DFT (PBE) run on SnZr3Sr4O12 [P4/m] (remark: doubtful: the cell and its end members may not have kept one structure) finished: formation energy referenced to the I4/mcm phases of SrSnO3 and SrZrO3 = -9.068 meV atom⁻¹